Computed values

Within r2SCAN, HfZrTi2O8 [C2/m] is found to have an average electron effective mass of 1.28 m_0.
W3MoS4Se4 [P3m1] (-3% biaxial strain in the (0001) plane) was studied in PBE+D3(BJ), where its average electron effective mass equals 0.44 m_0.
Na2Ba2H3F3 [P-4m2] (at 3 GPa) was studied in PBEsol, where its average electron effective mass equals 1.00 m_0.
rhombohedral BaTiO3 [R3m] was studied in PBE, where its average electron effective mass equals 1.05 m_0. Experimentally, BaTiO3 (phase not stated) has an electron mass of 10 m_e (smallest effective mass, slightly oxygen-deficient).
Within PBE+D3(BJ), CdZnSi2O6 [R3] (+3% uniaxial strain along [1-100]) is found to have an average electron effective mass of 0.30 m_0.
Within PBE, LiAgP2S6 [C2] (-1.5% biaxial strain in the (010) plane) is found to have an average electron effective mass of 1.62 m_0.
Within r2SCAN, In3P2As [I-4m2] is found to have an average electron effective mass of 0.05 m_0.
Within PBE, SiO2 [Imma] is found to have an average electron effective mass of 0.61 m_0. Experiment gives SiO2 (amorphous) an electron mass of 0.5 m_e (film, tunnelling effective mass, thermally grown thin oxide, Fowler-Nordheim tunnelling).
CsPbSnI5 [Fmmm] was studied in PBE (remark: doubtful), where its average electron effective mass equals 0.34 m_0.
Within PW91, tetragonal ZrOS [P4/nmm] (+2% uniaxial strain along [110]) is found to have an average electron effective mass of 0.43 m_0.
GeSi3O8 [P312] was studied in PBE, where its average electron effective mass equals 0.69 m_0.
Within PBEsol, RbLiTa2O6 [R32] (at 20 GPa) is found to have an average electron effective mass of 0.48 m_0.
Within WC, alpha-NaOH [Cmcm] (-1.5% uniaxial strain along [100]) is found to have an average electron effective mass of 0.49 m_0.
Within rSCAN, NaLaTi2O6 [Amm2] (remark: doubtful) is found to have an average electron effective mass of 0.67 m_0.
Within PBE, Ga5Al2N7 [R-3m] is found to have an average electron effective mass of 0.28 m_0.
Within PBE, CdZnTe2 [R3m] is found to have an average electron effective mass of 0.06 m_0.